| formula | system | theory | remark | result |
|---|---|---|---|---|
| an adlayer of CH3C on Ni(111) | 0.85 nm² cell | r²SCAN+rVV10//rev-vdW-DF2 | not checked against measurements; its magnetic state may differ from rev-vdW-DF2's | average formation energy per adsorbate with respect to CH$_{4}$ and H$_{2}$ gases, 4.7 adsorbates/nm² 1.53 eV |
| amorphous In-Ga-Zn-O (In:Ga:Zn = 1:1:2) | Zn atom (bonded to 4 O; 2.59 Å from the defect) at interstitial H (charge +1; as a hydroxyl; nearest metals Zn at 2.3 Å, In at 2.5 Å, Zn at 2.6 Å, In at 2.7 Å and Zn at 3.2 Å) | r²SCAN | not checked against measurements; a learned potential made the glass; without the cell's charged background, about 0.2 eV higher per unit of positive charge; with the core hole its sign may differ | initial-state Zn 1s core-level binding energy shift relative to the Zn average in the defect-free film 0.01 eV; ΔE$_{B}$(Zn 1s, initial state) with respect to the same site in the defect-free cell 0.09 eV |